First-principles data

KNa<sub>2</sub>NpI<sub>6</sub> (R3, No. 146)
functional: r²SCAN+rVV10
E<sub>form</sub>: -1.46 eV atom⁻¹

Mn<sub>5</sub>As (C2/m, No. 12)
functional: r2SCAN
E<sub>form</sub>: -0.10 eV atom⁻¹

Cr<sub>2</sub>Al (P-3m1, No. 164)
functional: r2SCAN
E<sub>form</sub>: -0.16 eV atom⁻¹
lab value: Cr2Al (C11, I4/mmm): formation enthalpy = -32.7 kJ/mol

h-thulium manganite
functional: r²SCAN+U
E<sub>form</sub>: -3.12 eV atom⁻¹

Na<sub>2</sub>FeSnF<sub>6</sub> (P1, No. 1)
functional: r²SCAN+U
E<sub>form</sub>: -2.61 eV atom⁻¹

LaNi<sub>2</sub>GaN (Cmcm, No. 63)
functional: r2SCAN
E<sub>form</sub>: -0.70 eV atom⁻¹

Cs<sub>2</sub>PoO<sub>3</sub> (P321, No. 150)
functional: r²SCAN+rVV10
E<sub>form</sub>: -1.47 eV atom⁻¹

FrAuNpSe<sub>3</sub> (Cmcm, No. 63)
functional: r²SCAN+rVV10
E<sub>form</sub>: -1.28 eV atom⁻¹

Y<sub>3</sub>Te<sub>2</sub>S (P-3m1, No. 164)
functional: r²SCAN+rVV10
E<sub>form</sub>: -1.78 eV atom⁻¹

CoNi<sub>2</sub> (P2<sub>1</sub>/m, No. 11)
functional: r2SCAN
E<sub>form</sub>: 0.01 eV atom⁻¹

Sc<sub>2</sub>Pd<sub>2</sub>Ga (C2/c, No. 15)
functional: r2SCAN
E<sub>form</sub>: -0.85 eV atom⁻¹

La<sub>2</sub>Rh<sub>5</sub>Cu<sub>2</sub>Sb (P4/mbm, No. 127)
functional: r2SCAN
E<sub>form</sub>: -0.54 eV atom⁻¹

Gd(CO<sub>3</sub>)F (P-62m, No. 189)
functional: r2SCAN
E<sub>form</sub>: -2.84 eV atom⁻¹

V<sub>6</sub>MnNi (Pm-3, No. 200)
functional: r2SCAN
E<sub>form</sub>: -0.12 eV atom⁻¹

K<sub>2</sub>CeSnSe<sub>4</sub> (P2/m, No. 10)
functional: r²SCAN+rVV10
E<sub>form</sub>: -1.43 eV atom⁻¹

Ba<sub>2</sub>InTcO<sub>6</sub> (Fm-3m, No. 225)
functional: r2SCAN
E<sub>form</sub>: -2.37 eV atom⁻¹